formula  case  method  remark  result
freestanding (110)-oriented Hf0.5Zr0.5O2 thin film 8 cation layers thick, cut from the ferroelectric orthorhombic Pca2_1 phase  polar axis c, Hf and Zr in alternate planes, at -1.5% biaxial strain, bare  one-shot HSE06 on r2SCAN+rVV10 orbitals and geometries  not checked against measurements  surface energy per unit area (mean of both faces, relative to the equally strained crystal) 1.67 J/m^2; energy relative to the unstrained bulk monoclinic (P21/c) phase 554.0 meV per cation; parent-crystal energy at the film's strain, referenced to the bulk monoclinic P21/c phase at zero strain 88.8 meV per cation
freestanding (111)-oriented HfO2 thin film 5 cation layers thick, cut from the ferroelectric orthorhombic Pca2_1 phase  polar axis c, with 1 × (OH⁻ added on the positive face and H⁺ added on the negative face) per 45 Å² cell  LDA on r2SCAN+rVV10 geometries  not checked against measurements  surface energy per unit area (mean of both faces, relative to the crystal and free H2O at 0 K) 1.17 J/m^2; E_rel w.r.t. monoclinic P21/c bulk and H2O(g) at 0 K 376.5 meV per cation; parent bulk phase energy with the monoclinic (P21/c) bulk set to zero 48.6 meV per cation; energy of reaction of the pristine film with H2O, per charge pair formed on its faces (negative if exothermic) -2.797 eV